First-principles data

crystal; case; method; remark; ΔEf [eV]
durangite (NaAlAsO4F); neutral He at an interstitial site (He_i), 32-atom supercell, referenced to the pure elements; HSE06; doubtful: it includes the strain energy of another functional's geometry; 1.0